We ran r2SCAN+rVV10 on monoclinic potassium sodium copper chloride (K2NaCu2Cl6) (space group C2/m, No. 12) and found that its site-projected magnetic moment of Cu is 0.33 Bohr magnetons. When CsPd2F6 (space group Fd-3m) is calculated with r²SCAN, the site-projected magnetic moment of Pd is 1.06 Bohr magnetons and the site-projected magnetic moment of F is 0.10 Bohr magnetons. When monoclinic Ag2H3F6 (space group C2/c, No. 15) is calculated with r²SCAN, the site-projected magnetic moment of Ag is 0.33 Bohr magnetons. When orthorhombic iridium iron silicide (Ir2FeSi) (space group Cmcm, No. 63) is calculated with r²SCAN, the site-projected magnetic moment of Ir is 0.33 Bohr magnetons and the site-projected magnetic moment of Fe is 3.33 Bohr magnetons. We ran r2SCAN+rVV10 on monoclinic europium gallium bromide (EuGa2Br8) (space group C2/m, No. 12) and found that its site-projected magnetic moment of Eu is 6.89 Bohr magnetons. We ran r2SCAN+rVV10 on monoclinic Ba6GeO2 (space group C2/m, No. 12) and found that its site-projected magnetic moment of Ge is -0.05 Bohr magnetons. When CsMnSn2Cl8 (space group P-1) is calculated with r2SCAN+U+rVV10, the site-projected magnetic moment of Mn is 3.75 Bohr magnetons. We ran r2SCAN+U on K2PbNiO4 (space group C2) and found that its site-projected magnetic moment of Ni is 1.63 Bohr magnetons. We ran r2SCAN+U on monoclinic barium magnesium chromium fluoride (BaMgCrF7) (space group P21/c, No. 14) and found that its site-projected magnetic moment of Cr is 2.37 Bohr magnetons. When rhombohedral magnesium manganese oxide (MgMn3O7) (space group R-3, No. 148) is calculated with r2SCAN+U, the site-projected magnetic moment of Mn is 2.61 Bohr magnetons. When monoclinic Ba-Cu-In compound Ba3CuIn (space group C2/m, No. 12) is calculated with r²SCAN, the site-projected magnetic moment of In is 0.20 Bohr magnetons. We ran r²SCAN on monoclinic Fe-Pd-Au compound FePd6Au3 (space group P21/m, No. 11) and found that its site-projected magnetic moment of Fe is 3.57 Bohr magnetons. When tetragonal barium indium antimonide (Ba5In2Sb) (space group I4/mcm, No. 140) is calculated with r²SCAN, the site-projected magnetic moment of In is 0.08 Bohr magnetons. When CuZnF4 (space group I-4) is calculated with r²SCAN, the site-projected magnetic moment of Cu is 0.75 Bohr magnetons and the site-projected magnetic moment of F is 0.06 Bohr magnetons. We ran r²SCAN on orthorhombic iron nickel boride (FeNi2B) (space group Pnma, No. 62) and found that its site-projected magnetic moment of Fe is 2.76 Bohr magnetons, its site-projected magnetic moment of Ni is 0.33 Bohr magnetons and its site-projected magnetic moment of B is -0.07 Bohr magnetons. We ran r²SCAN on cubic Ta-Mn-Co compound Ta2MnCo (space group Fm-3m, No. 225) and found that its site-projected magnetic moment of Ta is 0.05 Bohr magnetons, its site-projected magnetic moment of Mn is 0.13 Bohr magnetons and its site-projected magnetic moment of Co is 1.58 Bohr magnetons.